Formula; Case; Functional; O-C bond length in the transition state (breaking bond) [Å]; Magnitude of the imaginary frequency at the transition state in the rigid-slab approximation [1/cm]; net atomic Bader charges summed over the adsorbate in the transition state [e]; ZPE correction to E_a,fwd [eV]
Ir(100) surface reaction cyclo[CH(O)CHCH2CH2CHCH]* → 1,3-cyclohexadiene* + O*; chd: 1,3-cyclohexadiene; rev-vdW-DF2; 2.01; 357; -0.68; -0.13